When CsGaS2-mC16 is calculated with r2SCAN + spin-orbit coupling, the valence-band spin splitting Δ_v is 0.00 meV, the spin-splitting parameter α of the valence band is 0.00 eV Å, the spin-splitting energy ΔE (CB) is 0.00 meV and the k-linear conduction-band spin-splitting coefficient is 0.00 eV Å. When MgIrSi [Pnma] is calculated with DFT-r2SCAN, the intraband plasma frequency is 4.19 eV, the RMS Fermi velocity is 5.43 ×10⁵ m/s, the product of electrical resistivity ρ and carrier mean free path λ is 16.2 ×10⁻¹⁶ Ω m², the plasma frequency along the direction where it is lowest is 3.42 eV, the max. plasma freq. is 5.36 eV and the ρ_0λ along the best axis is 10.5 ×10⁻¹⁶ Ω m². We ran DFT-r2SCAN on NaTl3Tc2O8 [C2/m, No. 12] and found that its ρ × λ (worst axis) is 493 ×10⁻¹⁶ Ω m² and its transport spin polarisation is 100 %. We ran DFT-r2SCAN on LiSb4F13 [I-4, No. 82] and found that its m_n* parallel to the (001) plane is 4.4 m_e and its electron effective mass along the c axis is 1.1 m_e. When rutile ruthenium(IV) oxide is calculated with DFT-r2SCAN, the 4d orbital population per Ru atom (occupied states) is 5.9, the mean energy of the filled ruthenium 4d states measured from the Fermi level is -3.27 eV, the 2p orbital population per O atom (occupied states) is 4.8 and the mean energy of the filled oxygen 2p states measured from the Fermi level is -4.85 eV. When Cs2Sr2USe6 [C2/m, No. 12] is calculated with r2SCAN+rVV10, the band center ε_4p − E_VBM of occupied Se states is -1.25 eV. We ran DFT-r2SCAN on CaCuZnGe2 [I-4m2, No. 119] and found that its σ_abs/V for a small spherical nanoparticle in water at λ = 400–700 nm is 11 μm²/μm³ and its σ_abs/V for a small spherical nanoparticle in water at λ = 700–1350 nm is 9.0 μm²/μm³. We ran DFT-r2SCAN on HfTiMnIr [F-43m, No. 216] and found that its ⟨q_Bader⟩(Hf) is 1.54 e, its ⟨q_Bader⟩(Ti) is 1.44 e, its ⟨q_Bader⟩(Mn) is -0.52 e and its ⟨q_Bader⟩(Ir) is -2.46 e.